Calculated properties

[DFT-r2SCAN] Mn4CuZnN2 (Amm2): mean atoms-in-molecules (AIM) charge on Mn = 0.94 e, mean atoms-in-molecules (AIM) charge on Cu = -0.39 e, mean atoms-in-molecules (AIM) charge on Zn = -0.25 e, mean atoms-in-molecules (AIM) charge on N = -1.56 e
[DFT-r2SCAN] Ba2Sr5Ca5 (C2/m): mean atoms-in-molecules (AIM) charge on Ba = 0.53 e, mean atoms-in-molecules (AIM) charge on Sr = 0.60 e, mean atoms-in-molecules (AIM) charge on Ca = -0.81 e
[r2SCAN+rVV10] Ag3Pd3Te8 (R-3m): mean atoms-in-molecules (AIM) charge on Ag = 0.09 e, mean atoms-in-molecules (AIM) charge on Pd = -0.10 e, mean atoms-in-molecules (AIM) charge on Te = 0.01 e
[DFT-r2SCAN] BaBiBS4 (C2/m): mean atoms-in-molecules (AIM) charge on Ba = 1.56 e, mean atoms-in-molecules (AIM) charge on Bi = 1.28 e, mean atoms-in-molecules (AIM) charge on B = 1.80 e, mean atoms-in-molecules (AIM) charge on S = -1.16 e
[r2SCAN+rVV10] Y6InGe2Se3 (C2/m): mean atoms-in-molecules (AIM) charge on Y = 1.71 e, mean atoms-in-molecules (AIM) charge on In = -1.60 e, mean atoms-in-molecules (AIM) charge on Ge = -2.06 e, mean atoms-in-molecules (AIM) charge on Se = -1.50 e
[r2SCAN+rVV10] La4BiNTe (Cmcm): mean atoms-in-molecules (AIM) charge on La = 1.26 e, mean atoms-in-molecules (AIM) charge on Bi = -1.76 e, mean atoms-in-molecules (AIM) charge on N = -1.74 e, mean atoms-in-molecules (AIM) charge on Te = -1.55 e
[r2SCAN+U] Ca8Fe5Al3O20 (P1): mean atoms-in-molecules (AIM) charge on Ca = 1.58 e, mean atoms-in-molecules (AIM) charge on Fe = 1.78 e, mean atoms-in-molecules (AIM) charge on Al = 2.59 e, mean atoms-in-molecules (AIM) charge on O = -1.47 e
[r2SCAN+U] Cu3(CO3)2(OH)2 (P21/c): mean atoms-in-molecules (AIM) charge on Cu = 1.27 e, mean atoms-in-molecules (AIM) charge on H = 0.63 e, mean atoms-in-molecules (AIM) charge on C = 2.38 e, mean atoms-in-molecules (AIM) charge on O = -1.23 e
[DFT-r2SCAN] Zr4AuC3 (P6_3/mmc): mean atoms-in-molecules (AIM) charge on Zr = 1.88 e, mean atoms-in-molecules (AIM) charge on Au = -1.30 e, mean atoms-in-molecules (AIM) charge on C = -2.08 e
[DFT-r2SCAN] Sr15Ca (P4/mmm): mean atoms-in-molecules (AIM) charge on Sr = 0.09 e, mean atoms-in-molecules (AIM) charge on Ca = -1.29 e
[DFT-r2SCAN] ThCr2B6 (Immm): mean atoms-in-molecules (AIM) charge on Th = 1.79 e, mean atoms-in-molecules (AIM) charge on Cr = 0.91 e, mean atoms-in-molecules (AIM) charge on B = -0.60 e
[DFT-r2SCAN] MgNi2Cu (I4/mmm): mean atoms-in-molecules (AIM) charge on Mg = 1.58 e, mean atoms-in-molecules (AIM) charge on Ni = -0.59 e, mean atoms-in-molecules (AIM) charge on Cu = -0.40 e